First-principles data

a-In-Zn-O (cation ratio In:Zn = 2:1), In atom (bonded to 6 O; 3.96 Å from the defect) at an O vacancy (charge +2; the missing O was bonded to 3 In; nearest metals In at 2.1 Å, In at 2.5 Å, In at 2.8 Å, Zn at 3.0 Å and Zn at 3.3 Å); DFT (r2SCAN) (remark: such values missed their lab check, which had only other elements; a learned potential made the glass; includes a lasting rearrangement of the glass); QCC C_Q for In-115: 305 MHz; electric-field-gradient (EFG) asymmetry η: 0.60
α-cristobalite SiO2(101) with 4.9 single silanols per nm², etch step (*O)TiF3 + HF(g) + H2O(g) → *OH + H2O(g) + TiF4(g) (HF breaking the last Ti-O back bond, with H2O as the proton's relay; once the site has reacted with 2 HF; Ti in place of the reacting Si atom; the site also has a dative bond to *OH), 1.63 nm² cell; HSE06-D3(BJ)//r²SCAN+rVV10 (remark: not checked against measurements); energy of co-adsorption of both molecules prior to reaction (exothermic negative): -1.40 eV
the gas-phase protolysis W(OH)3F3 + H2O → W(OH)4F2 + HF; ωB97M-V//ωB97X-D3(BJ); κ<sub>Eckart</sub> (highest TS, 100 °C): 1; κ<sub>Eckart</sub> (highest TS, 200 °C): 1; κ<sub>Eckart</sub> (highest TS, 300 °C): 1; κ<sub>Eckart</sub> (highest TS, 400 °C): 1
amorphous 5:1:3 indium-gallium-zinc oxide, O atom (bonded to 2 In and 1 Ga; 2.54 Å from the defect) at interstitial H (charge +1; as a hydroxyl; nearest metals Ga at 2.5 Å, In at 2.6 Å, In at 2.6 Å, In at 2.9 Å and In at 3.1 Å); LAK on r²SCAN geometries (remark: such values missed their lab check; a learned potential made the glass); ¹⁷O quadrupolar coupling constant C_Q: 4.67 MHz